| Compound | Case | Functional | qB(reacting Ti, TS) from Bader charge analysis [e] | qB(reacting H, TS) from Bader charge analysis [e] |
|---|---|---|---|---|
| clean TiN(100) | reaction BuNH2 → C4H10N* + H* (by N-H scission, with the H going to the surface's N; BuNH2 = butylamine), cell footprint 1.16 nm² | r2SCAN+rVV10 | 1.94 | 0.46 |